Simulation summary

compound	system	theory	remark	infrared band strength per cell for out-of-plane polarisation [km/mol]
Si(100)-(2×1), with one H on each dimer atom	band of the skeletal bend at Si bonded to C, two O and Si (mixed with the skeletal bend at Si bonded to four Si; the higher in wavenumber of 2 such; one mode per cell) at the reacting site after the step Si-H* + Si(nPr)(OMe)3 → Si-Si(nPr)(OMe)2* + MeOH, 1.2 nm² cell	rev-vdW-DF2	not checked against measurements; the product may have lower forms	1.8